Simulation summary

## (111) face of bare nickel, ordered monolayer of the alcohol C10H5F17O (R-OH → RO* + ½ H2, R = 1H,1H,2H,2H-perfluorodecyl), 3.21 molecules per nm², 1 per cell
rev-vdW-DF2 results
remark: not checked against measurements; uncertain by about 0.2 μB
ΔM_spin of the FM slab upon adsorption: 0.1 μB per molecule